Computed values

TPSS run on Hf2TiVO8 (Imm2) (remark: doubtful: it includes the strain energy of another functional's geometry) finished: formation energy = -3.08 eV per atom
PBEsol+D3(BJ) run on SbSeCl (C2/m), sheet, 1 layer (remark: doubtful: it includes the strain energy of another functional's geometry) finished: formation energy = -0.45 eV per atom